DFT results

Task: estimate the HSE06 hybrid DFT result for the La–C complex (La(Hf)–C(O)) in o-hafnium oxide in Pca2_1 (charge 0, spin 1/2, on the O site with 4 Hf at a mean 2.18 Å, about C1 symmetry, nucleus: Hf with 6 O at 2.05 to 2.17 Å and 1 C at 2.57 Å, 2.57 Å from the atom with the most spin) (remark: the electron may be partly the host's own; the isotropic part lacks core polarization).
Answer: A_iso(¹⁷⁷Hf) 55.9 MHz and axial part (A∥ − A_iso)/2 of the ¹⁷⁷Hf hyperfine tensor 7.96 MHz

Q: What does DD-PBE0 on HSE06 geometries give for Ga on Hf's site next to a vacancy of O in HfZrO4 in Pc (polar orthorhombic phase, Hf and Zr in alternate (001) planes, charge +2, spin 1/2, on the O site with 2 Hf and 1 Zr at a mean 2.11 Å, about C1 symmetry, nucleus: Hf with 7 O at 2.01 to 2.41 Å, 2.41 Å from the atom with the most spin) (remark: the isotropic part lacks core polarization)?
A: The A_iso(¹⁷⁷Hf) is -9.00 MHz and the axial part (A∥ − A_iso)/2 of the ¹⁷⁷Hf hyperfine tensor is -0.62 MHz.